Calculated properties

Ti3V2CN4 (R3m) | PET-MAD-S 1.6 (machine-learned potential) | lowest zone-center optical phonon frequency (negative if imaginary) 129.7 cm-1
Ru3IrO8 (C2/m, monoclinic) | MACE-MPA-0 (machine-learned potential) | lowest zone-center optical phonon frequency (negative if imaginary) 131.9 cm-1